{"compound": "Ru2Co", "space_group": "P-3m1, No. 164", "method": "HSE06", "average DOS within approximately ±0.2 eV of the Fermi level [states/eV per atom]": 0.532, "spin polarization near the Fermi level [%]": -0.03, "maximum site-projected spin moment [μ_B]": 2.123}
{"compound": "Pt3Ga", "space_group": "I4/mcm, No. 140", "system": "(101) facet, thickness t = 11.2 Å", "method": "TM", "average DOS within approximately ±0.2 eV of the Fermi level [states/eV per atom]": 0.638}
{"compound": "Ta2RuPt", "space_group": "C2/m, No. 12", "system": "(001) facet, thickness t = 9.7 Å", "method": "BEEF-vdW", "average DOS within approximately ±0.2 eV of the Fermi level [states/eV per atom]": 0.797}
{"compound": "Pd2Te3", "space_group": "R-3m, No. 166", "system": "(11-20) facet, thickness t = 8.1 Å", "method": "r²SCAN", "average DOS within approximately ±0.2 eV of the Fermi level [states/eV per atom]": 0.468}
{"compound": "CoPt2Ni", "space_group": "P4/mmm, No. 123", "system": "(110) facet, thickness t = 5.7 Å", "method": "PBEsol", "average DOS within approximately ±0.2 eV of the Fermi level [states/eV per atom]": 1.494, "spin polarization near the Fermi level [%]": -42.73, "maximum site-projected spin moment [μ_B]": 2.002}
{"compound": "Mn2FeCo", "space_group": "R3m, No. 160", "system": "(11-20) facet, thickness t = 7.3 Å", "method": "PBEsol", "remark": "doubtful: the cells may be in different spin or electronic states, so their differences needn't come from the stated change", "average DOS within approximately ±0.2 eV of the Fermi level [states/eV per atom]": 1.279, "spin polarization near the Fermi level [%]": -4.81}
{"compound": "Co2Si3", "system": "(0001) film, about 9 Å thick", "method": "TM", "average DOS within approximately ±0.2 eV of the Fermi level [states/eV per atom]": 0.685}
{"compound": "Pd6Au5Ag", "space_group": "P2/m", "system": "(001) surface, 20.6 Å film", "method": "r²SCAN+SOC", "average DOS within approximately ±0.2 eV of the Fermi level [states/eV per atom]": 0.613}